Computed values

H-terminated Si(110) (apart from the reaction site), band of the bend of SiH bonded to three Si (4 modes per cell) at the reacting site before the step Cl* + H* → HCl(g) (at two bonded surface atoms (Ge-Cl and Ge-H)), lateral cell size 1.3 nm² by r2SCAN+rVV10 (remark: not checked against measurements; this method's intensities are noisy on Si and Ge, and weak ones by twofold or more) => IR band intensity per simulation cell (electric field along the surface normal) 1.3 km/mol
amorphous SiO2 slab bearing 4.1 OH per square nanometer of surface, band of the O-H stretch of hydrogen-bonded OH bonded to Si (the 2nd highest in wavenumber of 3 such; one mode per cell) at the reacting site before the step O-H* + O-Hf(C5H5)(NMe2)2* → (O)2Hf(C5H5)(NMe2)* + HNMe2 (earlier: HfCp(NMe2)3 binds at O-H and loses NMe2 as HNMe2), lateral cell size 1.5 nm² by GGA-PBEsol (remark: not checked against measurements; one small patch, and a learned potential made the glass) => IR band intensity per simulation cell (electric field along the surface normal) 4.8 km/mol